At the HSE06 on r²SCAN geometries level, a Zn atom (bonded to 4 O; 2.46 Å from the defect) at interstitial H (charge -1; as a hydroxyl; nearest metals Ga at 2.4 Å, Zn at 2.5 Å, In at 2.5 Å, Zn at 3.0 Å and In at 3.0 Å) in InGaZnO₄ (amorphous, low density, 4.75 g/cm³) (remark: such values missed their lab check; a learned potential made the glass; it may ionize in a larger cell; metals trap two of the electrons, and in HSE06 such forms are almost never as stable as charge +1) shows a ⁶⁷Zn quadrupole coupling C_Q (eQV_zz/h) of 21.2 MHz.